Simulation summary

Q: What does LAK give for Li₂NbSbO₆ (#146)?
A: The theoretical max. energy gap near EF is 3.319 eV and the theoretical gap between the highest occupied and lowest unoccupied levels is 3.319 eV.

Task: estimate the r2SCAN+D3(BJ) result for Bi at the Sn position in SnSi₃C₄ (#215) (on 1 of 8 sublattice sites).
Answer: theoretical max. energy gap near EF 2.083 eV and theoretical gap between the highest occupied and lowest unoccupied levels 0.000 eV